r2SCAN meta-GGA gives Ag$_{3}$Al$_{4}$Mg$_{2}$Pd [P1] (+1.6% uniaxial strain parallel to [100]) a lattice constant a of 5.375 Å, a lattice constant b of 5.281 Å, a lattice constant c of 6.948 Å, a density of 5.693 g/cm³, a mean distance to the nearest neighbour of 2.659 Å and a shortest distance from Pd to its first shell of neighbours of 2.518 Å. r2SCAN meta-GGA predicts that In5GaP6 [P3m1] has a lattice constant a of 4.113 Å, a lattice constant c of 20.33 Å, a density of 4.626 g/cm³ and a mean distance to the nearest neighbour of 2.504 Å. r2SCAN meta-GGA gives HfTi2Cu4Si4 [Imm2] (-0.5% biaxial strain in the (010) plane) a lattice constant a of 3.813 Å, a lattice constant b of 6.310 Å, a lattice constant c of 12.63 Å, a density of 7.001 g/cm³, a mean distance to the nearest neighbour of 2.409 Å and a shortest distance from Cu to its first shell of neighbours of 2.260 Å. r2SCAN+rVV10 gives HfSe$_{5}$Te$_{5}$Zr$_{4}$ [P3m1] a lattice constant a of 3.887 Å, a lattice constant c of 32.50 Å, a density of 6.154 g/cm³, a mean distance to the nearest neighbour of 2.773 Å, a shortest distance from Te to its first shell of neighbours of 2.865 Å and a longest distance from Te to its first shell of neighbours of 2.916 Å.